First-principles data

r2SCAN run on InGaZnO4 quenched into the amorphous state at 270 K ps⁻¹, Ga atom (bonded to 4 O; 3.45 Å from the defect) at an O vacancy holding two H (charge +2; as one H on metal and a hydroxyl; the missing O was bonded to 2 Ga and 1 Zn; nearest metals Ga at 1.8 Å, Zn at 1.9 Å, Ga at 2.4 Å, In at 2.8 Å and Zn at 3.6 Å) (remark: not checked against measurements; a learned potential made the glass; includes a lasting rearrangement of the glass; without the cell's charged background, about 0.2 eV higher per unit of positive charge; with the core hole its sign may differ) finished: initial-state gallium 1s core-electron binding energy minus its mean value in the film without defects = 0.22 eV, initial-state chemical shift of the Ga 1s XPS binding energy from the same atom's defect-free value = -0.29 eV
r2SCAN run on Ga2O3 with an amorphous structure, Ga atom (bonded to 5 O; 2.61 Å from the defect) at interstitial H (charge +1; as a hydroxyl; nearest metals Ga at 2.4 Å, Ga at 2.5 Å, Ga at 2.6 Å, Ga at 2.7 Å and Ga at 3.2 Å) (remark: not checked against measurements; a learned potential made the glass; without the cell's charged background, about 0.2 eV higher per unit of positive charge; with the core hole its sign may differ) finished: initial-state gallium 1s core-electron binding energy minus its mean value in the film without defects = -0.38 eV, initial-state chemical shift of the Ga 1s XPS binding energy from the same atom's defect-free value = 0.17 eV
r2SCAN run on In-Ga-Zn oxide (amorphous, 2:2:1 metal atomic ratio), Ga atom (bonded to 4 O; 3.98 Å from the defect) at interstitial H (charge +1; as a hydroxyl; nearest metals Ga at 2.4 Å, In at 2.5 Å, Zn at 2.8 Å, Ga at 2.9 Å and In at 3.4 Å) (remark: not checked against measurements; a learned potential made the glass; without the cell's charged background, about 0.2 eV higher per unit of positive charge; with the core hole its sign may differ) finished: initial-state gallium 1s core-electron binding energy minus its mean value in the film without defects = 0.46 eV, initial-state chemical shift of the Ga 1s XPS binding energy from the same atom's defect-free value = 0.03 eV
r2SCAN run on In-Ga-Zn oxide (amorphous, 1:4:1 metal atomic ratio), Ga atom (bonded to 5 O; to 6 O without the defect; 2.36 Å from the defect) at interstitial H (charge -1; as a hydroxyl; nearest metals Ga at 2.4 Å, Ga at 2.5 Å, Ga at 2.9 Å, In at 3.1 Å and Ga at 3.3 Å) (remark: not checked against measurements; a learned potential made the glass; metals trap two of the electrons, and in HSE06 such forms are almost never as stable as charge +1; without the cell's charged background, about 0.2 eV higher per unit of positive charge; with the core hole its sign may differ) finished: initial-state gallium 1s core-electron binding energy minus its mean value in the film without defects = -0.55 eV, initial-state chemical shift of the Ga 1s XPS binding energy from the same atom's defect-free value = -0.32 eV